formula  case  functional  remark  volume that one added He atom takes up [Å³]
L12 ScGa3  interstitial He atom  r²SCAN  in a cell of 16 atoms  8.8